First-principles data

Q: What does PBEsol + defect scattering theory give for monoclinic Al8Mo3 (space group C2/m) (beta = 101°) (remark: not checked against measurements; this defect holds the excess only above a site fraction of about 2e-11 at 400 °C; only the initial slope, as a whole at.% may add far less; may not be converged with the cell's size)?
A: The residual resistivity per at.% of excess Al (dilute limit, with Al on Mo's site as the compensating defect, at the 4i Mo site) is 3540 μΩ cm.

Q: What does HSE06+rVV10 on r2SCAN+rVV10 geometries give for lone Rh atom on a substrate-free pristine 1T-PtSe2 single layer (remark: the same calculation in r2SCAN+rVV10 missed its lab check; may not be converged)?
A: The maximum binding energy over all sites, relative to the free atom (positive = bound) is 2.44 eV and the ETS (through-sheet penetration, free atom = 0) is -0.90 eV.

Q: What does CCSD(T)//PBE0-D3(BJ) give for the gas-phase reaction Hf(SiMe3)(NMe2)3 → Hf(NMe2)3 + SiMe3 (remark: not checked against measurements)?
A: The BDE_298 is 288.5 kJ/mol.

Q: What does rev-vdW-DF2 on r2SCAN+rVV10 geometries give for the reaction Si-O + H2O → Si-OH + H-O of one molecule with one Si-O bond in FSG (SiOF) with 7 at.% F (modeled as Si36F8O68) (at one Si–O bond (1.62 Å) chosen for its low-lying transition state, where the attacked Si has 1 F and 3 O neighbors and the leaving O has 2 Si neighbors and a bond angle of 135°) (remark: the same calculation in r2SCAN+rVV10 missed its lab check on reaction energies; the glass is a bond-switching model)?
A: The ΔEr with respect to the isolated gas molecule and the empty glass host (exothermic if < 0) is -0.27 eV.

Task: estimate the optB88-vdW//rev-vdW-DF2 result for CH3CHCHC(CH3)O adsorbed on Mo(110) (remark: the same calculation in rev-vdW-DF2 missed its lab check).
Answer: energy of adsorption (negative = exothermic) -2.95 eV and formation energy (gas-phase references: CH4, H2O, H2) 2.35 eV

Task: estimate the HISS result for the Zn(Si) defect in beta-Si3N4 (space group P6_3/m) (overall spin moment 1 μB when the defect charge is +1, 2 μB when it is 0) (remark: the spin is unsure; this method missed its lab check).
Answer: donor level (0/+) above Ev 0.32 eV and donor level (0/+) below Ec 6.30 eV

Task: estimate the hybrid DFT (HSE06) result for substitutional Ge on the S site in freestanding 1T-HfS2 monolayer (remark: such sites, shapes and spins missed their lab check).
Answer: total magnetic moment (spin only) in charge state +2 0.0 μ_B, nearest-neighbour Ge–S distance in charge state +2 2.46 Å, h_Ge above the outer atomic plane (q = +2) 0.86 Å, Bader charge of Ge for the defect in charge state +2 0.34 e, total magnetic moment (spin only) in charge state 0 2 μ_B and nearest-neighbour Ge–Hf distance in charge state 0 2.91 Å

Task: estimate the DD-PBE0 on HSE06 geometries result for the V(Si) defect in zincblende SiGe (space group F-43m) (an ordered alloy, charge -2, spin 1, about C3v symmetry, nucleus: Si with 4 Ge at 2.40 to 2.44 Å, 2.44 Å from the atom with the most spin, mean of 6 alike) (remark: the ground state is unsure).
Answer: net unpaired spin inside the atomic Voronoi polyhedron 0.057 electrons